Calculated properties

When spinel MnCr2S4 [Fd-3m] is calculated with rVV10, the calculated minimum direct energy gap is 0.31 eV.